Simulation summary

Task: estimate the r2SCAN+rVV10 result for PdY5Te4 [I4/m, #87].
Answer: d(log moment)/d(log volume) 4.56 and K 61.0 GPa

Q: What does r2SCAN+rVV10 give for VFeTe2 [Pmna, #53]?
A: The electron occupation of the 3d subshell per iron atom is 6.7, the occupied Fe 3d band center relative to the Fermi level is -3.20 eV, the electron occupation of the 3d subshell per vanadium atom is 3.9, the occupied V 3d band center relative to the Fermi level is -1.84 eV, the electron occupation of the 5s subshell per tellurium atom is 1.8 and the occupied Te 5s band center relative to the Fermi level is -11.70 eV.

Task: estimate the hybrid DFT (HSE06) result for MoYCa2O6 [P21/c, #14].
Answer: calculated minimum direct band gap 1.56 eV

Task: estimate the r2SCAN+rVV10 result for Y3Te2Se [C2/m, #12].
Answer: average partial charge on yttrium by Bader partitioning 1.62 e, average partial charge on tellurium by Bader partitioning -1.52 e and average partial charge on selenium by Bader partitioning -1.84 e

Q: What does DFT (r2SCAN) give for PuLi2F6 [P-31m, #162]?
A: The electron density-of-states effective mass is 19 m_e, the conduction-band effective DOS at room temperature is 2e+21 per cm³, the CB1–CB2 separation within the CBM spin channel is 0.57 eV, the energy separation to the opposite-spin conduction band minimum is 0.95 eV, the effective mass of a hole (m*h) is 17 m_e and the density of states effective mass of holes is 9.6 m_e.

Task: estimate the r2SCAN+rVV10 result for Sr2Cs3Br7 [I4/mmm, #139].
Answer: nearest-neighbour bond length d(Sr–Br) 2.95 Å and nearest-neighbour bond length d(Cs–Br) 3.51 Å

Q: What does DFT (r2SCAN) give for Ir6YB5 [C2/m, #12]?
A: The calculated Eg (with SOC) is 0.00 eV.

Task: estimate the DFT (r2SCAN) result for CoNi2InC [P4/mmm].
Answer: real relative permittivity (n² − k²) at 633 nm 2.6 and ε2 at 633 nm 14

Q: What does DFT (r2SCAN) give for Ni3Ti-type Pd3Ti?
A: The bare Drude plasma energy is 2.37 eV, the minimum unscreened ħω_p over polarizations is 2.29 eV, the lowest bulk plasmon energy is 9.32 eV, the solar absorptance αs (opaque) is 37 %, the T_lum (film thickness 10 nm) is 9 % and the width of the energy range where the principal components of Re ε differ in sign is 0.00 eV.

Q: What does r2SCAN+U+rVV10 give for MnAg2LaCl8 [P-1, #2]?
A: The electron density-of-states effective mass is 5.7 m_e, the conduction-band effective DOS at room temperature is 3.4e+20 per cm³, the CB1–CB2 separation within the CBM spin channel is 2.95 eV, the energy separation to the opposite-spin conduction band minimum is 2.50 eV, the effective mass of a hole (m*h) is 3.3 m_e and the density of states effective mass of holes is 2.8 m_e.

Task: estimate the DFT (r2SCAN) result for Pb2PtPuO6 [C2/m].
Answer: electron density-of-states effective mass 10 m_e, conduction-band effective DOS at room temperature 8.4e+20 per cm³, CB1–CB2 separation within the CBM spin channel 0.00 eV, effective mass of a hole (m*h) 2.1 m_e, density of states effective mass of holes 3.5 m_e and effective density of states at the valence band edge at room temperature 1.7e+20 per cm³

Q: What does DFT (r2SCAN) give for Zr4HfN5 [I4/m, #87]?
A: The electron occupation of the 5d subshell per hafnium atom is 2.3, the occupied Hf 5d band center relative to the Fermi level is -4.79 eV, the electron occupation of the 4d subshell per zirconium atom is 2.5, the occupied Zr 4d band center relative to the Fermi level is -4.26 eV, the electron occupation of the 2p subshell per nitrogen atom is 4.1 and the occupied N 2p band center relative to the Fermi level is -5.45 eV.

Task: estimate the DFT (r2SCAN) result for Au6Sc5Y [Immm, #71].
Answer: bare Drude plasma energy 4.73 eV, lowest bulk plasmon energy 11.96 eV, localized surface plasmon resonance quality factor −ε1/ε2 at 633 nm 0.54, solar absorptance αs (opaque) 41 %, T_lum (film thickness 10 nm) 58 % and width of the energy range where the principal components of Re ε differ in sign 0.00 eV

Task: estimate the DFT (r2SCAN) result for Zr3PSe3 [P21/m].
Answer: electric field gradient Vzz at P 0.54 ×10²¹ V/m² and asymmetry parameter of the electric field gradient at P 0.55

Task: estimate the DFT (r2SCAN) result for Ga3MgCa3 [Cmcm, #63].
Answer: optical absorption per unit volume of a small spherical particle in water between 400 and 700 nm 29 μm²/μm³ and optical absorption per unit volume of a small spherical particle in water between 700 and 1350 nm 5.0 μm²/μm³

Task: estimate the DFT (r2SCAN) result for HfCoCsS3 [P21/m, #11].
Answer: average partial charge on cesium by Bader partitioning 0.82 e, average partial charge on cobalt by Bader partitioning 0.57 e, average partial charge on hafnium by Bader partitioning 2.18 e and average partial charge on sulfur by Bader partitioning -1.19 e

Task: estimate the DFT (r2SCAN) result for Nb3CuO8 [P21/c, #14].
Answer: electron occupation of the 3d subshell per copper atom 9.6, occupied Cu 3d band centre relative to the VBM -0.68 eV, electron occupation of the 4d subshell per niobium atom 2.5, occupied Nb 4d band centre relative to the VBM -6.13 eV, electron occupation of the 2p subshell per oxygen atom 4.9 and occupied O 2p band centre relative to the VBM -5.01 eV

Task: estimate the DFT (r2SCAN) result for Ti4C3N [Pm-3m, #221].
Answer: mean atoms-in-molecules (AIM) basin volume for Ti 7.7 Å^3, mean atoms-in-molecules (AIM) basin volume for C 12.4 Å^3 and mean atoms-in-molecules (AIM) basin volume for N 11.5 Å^3

Task: estimate the DFT (r2SCAN) result for Na4ScIn3S8 [R-3m].
Answer: electron density-of-states effective mass 0.88 m_e, conduction-band effective DOS at room temperature 2.1e+19 per cm³, CB1–CB2 separation 0.00 eV, effective mass of a hole (m*h) 1.0 m_e, density of states effective mass of holes 6.5 m_e and effective density of states at the valence band edge at room temperature 4.2e+20 per cm³

Q: What does DFT (r2SCAN) give for Mn3CaGe2 [P63/mmc, #194]?
A: The mean interband ε″ (800–2500 nm) is 18.

Task: estimate the DFT (r2SCAN) result for GaNiS2 [R3m, #160].
Answer: nearest-neighbour bond length d(Ni–S) 2.18 Å and nearest-neighbour bond length d(Ga–S) 2.24 Å

Task: estimate the DFT (r2SCAN) result for BaNb10SiO19 [P63].
Answer: electron density-of-states effective mass 9.3 m_e, conduction-band effective DOS at room temperature 7.1e+20 per cm³, CB1–CB2 separation within the CBM spin channel 0.00 eV, effective mass of a hole (m*h) 8.2 m_e, density of states effective mass of holes 8.0 m_e and effective density of states at the valence band edge at room temperature 5.7e+20 per cm³

Task: estimate the DFT (r2SCAN) result for Ru3Zr3SiP2 [P-62m, #189].
Answer: L* 78, redness (a*) 0.00, CIE b* 3 and chroma C* 3

Task: estimate the DFT (r2SCAN) result for Pr2OSe2 [P21/c] (remark: 4f levels left out).
Answer: energy above the convex hull 5 meV atom⁻¹ and theoretical density 6.29 g/cm³

Task: estimate the r2SCAN+rVV10 result for U2SeS3 [R-3m, #166].
Answer: nearest-neighbour bond length d(U–S) 2.69 Å and nearest-neighbour bond length d(U–Se) 2.85 Å

Q: What does DFT (r2SCAN) give for Ca3Si9B36C [R3m]?
A: The splitting of the top two valence bands is 0.27 eV.

Q: What does DFT (r2SCAN) give for Y2PdPt [P21/m]?
A: The calculated band gap is 0.0 eV.

Task: estimate the DFT (r2SCAN) result for PtNi4Co [Imma, #74].
Answer: atomic volume 11 Å³/atom

Q: What does DFT (r2SCAN) give for Pt3TiCa2Ge4 [P-4m2, #115]?
A: The optical absorption per unit volume of a small spherical particle in water between 400 and 700 nm is 22 μm²/μm³ and the optical absorption per unit volume of a small spherical particle in water between 700 and 1350 nm is 5.9 μm²/μm³.

Q: What does DFT (r2SCAN) give for In2Rh3Sc2 [R-3m, #166]?
A: The ΔEf is -0.8 eV per atom.

Q: What does DFT (r2SCAN) give for Gd2OSe2 [Pnma, #62]?
A: The hole effective mass along the a axis is 0.86 m_e, the c-axis hole mass mh,c is 1.3 m_e and the m*h,b is 2.5 m_e.

Task: estimate the DFT (r2SCAN) result for Cs2LiPuF6 [Fm-3m].
Answer: spacing between the uppermost valence band and the next one of like spin 0.19 eV